Computed values

DFT-HSE06 predicts that a germanium dopant on a magnesium site (Ge(Mg)) in MgO (charge +1, spin 1/2, about Oh symmetry, nucleus: Mg with 6 O at 2.07 to 2.15 Å, 4.24 Å from the atom with the most spin, mean of 6 alike) (remark: this charge is never the stable one; the isotropic part lacks core polarization) has an isotropic part of the ²⁵Mg hyperfine tensor of -4.33 MHz and an anisotropic ²⁵Mg hyperfine coupling constant b (A∥ = a + 2b) of -0.34 MHz.